Computed values

When an unsupported (0001) nanosheet of 4 cation layers taken from the wurtzite polymorph of GaN (P6_3mc) (2×2 cell, with 1 × (N³⁻ added on the positive face and N³⁻ taken off on the negative face) per 35 Å² cell) is calculated with LDA on r2SCAN+rVV10 geometries (remark: not checked against measurements; unsure, as the film's gap is nearly or fully closed in r2SCAN+rVV10), the surface energy (mean of both faces) is 2.83 J/m², the energy relative to the bulk wurtzite (P63mc) phase is 774.9 meV per cation and the vacuum level at the polarization's positive face minus that at its negative face is -0.76 eV. We ran one-shot HSE06 on r2SCAN+rVV10 orbitals and geometries on an isolated slab of 6 cation layers cut parallel to the (100) plane of β-Ga$_2$O$_3$ (space group C2/m) (indexed on a 12.2 × 3.0 × 5.8 Å cell, 2×1 cell, with 2 × (O replaced by 2 F) on each face per 35 Å² cell) (remark: not checked against measurements) and found that its surface energy (mean of both faces, relative to the crystal and free HF and H2O at 0 K) is 0.23 J/m², its energy relative to the bulk β (C2/m) phase and free HF and H2O at 0 K is 41.4 meV per cation, its energy change from the bare film (per O replaced by 2 F, taking up HF and giving off H2O, negative if favorable) is -0.345 eV and its change in ionisation energy from the bare film (from the bulk band edge, mean of both faces) is 2.03 eV. We ran HSE06 on r2SCAN+rVV10 geometries on a free-standing (111) film of 3 cation layers cut from monoclinic (P21/c) HfO2 (with 4 H2O taken up on each face per 49 Å² cell) (remark: the same calculation in r2SCAN+rVV10 missed its lab check) and found that its surface energy (mean of both faces, relative to the crystal and free H2O at 0 K) is -0.08 J/m² and its energy change from the bare film (per H2O taken up, negative if favorable) is -1.067 eV. We ran optB88-vdW//rev-vdW-DF2 on the (10$\bar{1}$1) surface of Pd$_2$Si (#189) (outer planes as cut: Pd/Pd/Si/PdSi at depths of 0.0/0.5/0.7/1.2 Å) (remark: not checked against measurements) and found that its surface energy (at mid-range chemical potentials) is 1.56 J/m². When a free-standing (110) film of 10 cation layers cut from polar orthorhombic (Pca21) Hf0.5Zr0.5O2 (polar axis c, Hf and Zr in alternate planes, bare) is calculated with one-shot HSE06 on r2SCAN+rVV10 orbitals and geometries (remark: not checked against measurements), the surface energy (mean of both faces) is 1.59 J/m², the energy relative to the bulk monoclinic (P21/c) phase is 433.3 meV per cation and the energy of the crystal that it was cut from relative to the bulk monoclinic (P21/c) phase is 66.7 meV per cation. When a free-standing (010) film of 6 cation layers cut from polar orthorhombic (Pca21) ZrO2 (polar axis c, with 1 H2O taken up on each face per 27 Å² cell) is calculated with one-shot HSE06 on r2SCAN+rVV10 orbitals and geometries (remark: the same calculation in r2SCAN+rVV10 missed its lab check), the surface energy (mean of both faces, relative to the crystal and free H2O at 0 K) is 0.75 J/m² and the energy change from the bare film (per H2O taken up, negative if favorable) is -1.663 eV. When a free-standing (10-10) film of 4 cation layers cut from hexagonal (P-3m1) La2O3 (Miller indices referred to a 3.9 × 3.9 × 6.1 Å cell, clean surface) is calculated with r2SCAN on r2SCAN+rVV10 geometries (remark: not checked against measurements; it may have no barrier to the lower form; only metastable), the surface energy (mean of both faces) is 1.43 J/m², the energy relative to the bulk hexagonal (P-3m1) phase is 533.3 meV per cation and the magnitude of the difference between its faces' vacuum levels is 0.03 eV. We ran optB88-vdW//rev-vdW-DF2 on the (211) surface of WSi$_2$ (#139) (outer planes as cut: Si/Si/W/Si at depths of 0.0/0.5/0.9/1.4 Å, axes: 3.2 × 3.2 × 7.9 Å) (remark: not checked against measurements) and found that its surface energy (at mid-range chemical potentials) is 2.42 J/m². When the (111) surface of RhAl (#221) (outer planes as cut: Al/Rh/Al/Rh at depths of 0.0/0.9/1.7/2.6 Å) is calculated with rev-vdW-DF2 (remark: not checked against measurements), the surface energy (at mid-range chemical potentials) is 2.21 J/m², the surface energy (Al-poor limit) is 2.69 J/m² and the surface energy (Al-rich limit) is 1.73 J/m². When the (10$\bar{1}$0) surface of VSi$_2$ (#180) (outer planes as cut: Si2/V/Si2/Si at depths of 0.0/0.6/1.3/1.9 Å) is calculated with optB88-vdW//rev-vdW-DF2 (remark: not checked against measurements), the surface energy (at mid-range chemical potentials) is 2.24 J/m². When the (5 $\bar{1}$ 1) free surface of RuAl (#221) (unreconstructed, vicinal to Al-ended (100), third lowest-energy edge termination in PBEsol at midway chemical potentials, whose least coordinated atom is Al with 7 neighbours, with 1 fewer Al atom per period than the crystal and its terraces would have) is calculated with RPBE on rescaled PBEsol geometries (remark: not checked against measurements), the surface energy (chemical potentials midway between the pure elements' limits) is 1.75 J/m². We ran rev-vdW-DF2 on the (213) surface of Al$_3$Ti (#139) (outer planes as cut: Al/Ti/Al/Al at depths of 0.0/0.4/0.7/1.1 Å, axes: 3.8 × 3.8 × 8.6 Å) (remark: not checked against measurements) and found that its surface energy (at mid-range chemical potentials) is 2.00 J/m², its surface energy (Al-poor limit) is 1.97 J/m² and its surface energy (Al-rich limit) is 2.03 J/m².